amorphous SiO2 surface with an OH density of 4.1 nm⁻², reaction O-H* + Ir(acac)3 → O-Ir(acac)2* + Hacac (Ir(acac)3 = tris(acetylacetonato)iridium) at a full inhibitor layer of (dimethylamino)trimethylsilane (bound by SiMe3(NMe2) + H* → SiC3H9* + C2H7N; 2.8 per nm²), surface cell area 1.45 nm², p = 10 Pa / transition-state theory on HSE06-D3(BJ)//r2SCAN+rVV10 (remark: not checked against measurements; crowded by its periodic images; from a constrained structure, not a true saddle; one patch of a glass that a learned potential made; the final products' energy is unknown; the slab has a lower form; with estimated vibrations) / log10 of net reaction events per site per second at 150 °C, disregarding competing reactions -53.3 / log10 of net reaction events per site per second at 250 °C, disregarding competing reactions -44.0 / log10 of net reaction events per site per second at 350 °C, disregarding competing reactions -37.7
amorphous HfO2 surface with an OH density of 6.7 nm⁻², reaction HfCl4 → HfCl3* + Cl* at a full inhibitor layer of benzenethiol (bound by PhSH + OH* → C6H5S* + H2O; 4.2 per nm²), less one molecule per cell,, surface cell area 1.19 nm², p = 10 Pa / transition-state theory on rev-vdW-DF2//r2SCAN+rVV10 (remark: not checked against measurements; one patch of a glass that a learned potential made; the product can fall back, so it assumes a further step that takes 1 s; the top may be a constrained point on the way into the layer; with estimated vibrations) / log10 of net reaction events per site per second at 150 °C, disregarding competing reactions -11.9 / log10 of net reaction events per site per second at 250 °C, disregarding competing reactions -12.2 / log10 of net reaction events per site per second at 350 °C, disregarding competing reactions -12.4
amorphous Si3N4 with 4.3 NH2 and 4.3 NH per nm², reaction [C4H7O2]* + Mo(CO)6 → [C4H7O2]Mo(CO)5* + CO at a full inhibitor layer of butanoic acid (bound by nPrCOOH + NH2* → C4H7O2* + NH3; 4.3 per nm²), 1.16 nm² cell, gas at 10 Pa / transition-state theory on r2SCAN+rVV10 (remark: not checked against measurements; its edge-sharing tetrahedra may be unusually reactive; one patch of a glass that a learned potential made; the slab has a lower form; with estimated vibrations) / log10 of net reaction events per site per second at 150 °C, disregarding competing reactions -11.6 / log10 of net reaction events per site per second at 250 °C, disregarding competing reactions -9.4 / log10 of net reaction events per site per second at 350 °C, disregarding competing reactions -7.9
amorphous Al2O3 with 7.2 OH per nm², reaction [C6H6N]* + MoCl5 → Cl* + [C6H6N]MoCl4 at a full inhibitor layer of aniline (bound by aniline + OH* → C6H6N* + H2O; 4.5 per nm²), 1.11 nm² cell, gas at 10 Pa / transition-state theory on r2SCAN+rVV10 (remark: not checked against measurements; a higher saddle may lie on the way; from a constrained structure, not a true saddle; one patch of a glass that a learned potential made; the constraint may raise the top; the slab has a lower form; with estimated vibrations) / log10 of net reaction events per site per second at 250 °C, disregarding competing reactions -20.1 / log10 of net reaction events per site per second at 400 °C, disregarding competing reactions -16.1 / log10 of net reaction events per site per second at 550 °C, disregarding competing reactions -13.6
bare Ru(0001), reaction [C5H9O2]* + Hf(NMe2)4 → NMe2* + [C5H9O2]Hf(NMe2)3* (Hf(NMe2)4 = tetrakis(dimethylamido)hafnium) at a full inhibitor layer of pivalic acid (bound by tBuCOOH → C5H9O2* + ½ H2; 3.8 per nm²), less one molecule per cell,, 1.57 nm² cell, gas at 10 Pa / transition-state theory on optB88-vdW//r2SCAN+rVV10 (remark: not checked against measurements; a chelated product may be lower; a product has no bond to the surface, and might desorb; the product can fall back, so it assumes a further step that takes 1 s; with estimated vibrations) / log10 of net reaction events per site per second at 150 °C, disregarding competing reactions -17.4 / log10 of net reaction events per site per second at 250 °C, disregarding competing reactions -15.3 / log10 of net reaction events per site per second at 350 °C, disregarding competing reactions -14.0